First-principles data

## bare, unpassivated NiSi(010) (space group No. 62, Pnma setting, b shortest), surface Ni atom (bonded to 4 Si, and to Si of the adsorbate; level with the adsorbate-free surface's top heavy atom) beside reacted SiF2 (split into FSi (on Ni and Si) and F (on Si)), adsorption density 0.89 nm⁻²
r2SCAN ΔSCF on r2SCAN+rVV10 geometries results
remark: its lab check passed, but had no case like this; the thin slab distorts; the surface is metastable, as it has a lower form; its calibration, in a metal, may not carry over; other products may be lower
Ni 2p3/2 core-electron binding energy (CEBE) from EF on a scale anchored to one measured line: 853.36 eV

## pristine NiAl(110), surface Ni atom (bonded to 6 Al and 4 Ni, and to Al of the adsorbate; 0.2 Å below the adsorbate-free surface's top heavy atom) beside intact adsorbed AlMeCl2, adsorption density 1.08 nm⁻²
RPBE ΔSCF on r2SCAN+rVV10 geometries results
remark: its lab check passed, but had no case like this
Ni 2p3/2 core-electron binding energy (CEBE) from EF on a scale anchored to one measured line: 853.14 eV
binding energy offset of the nickel 2p3/2 photoemission peak from the substrate's own peak: 0.27 eV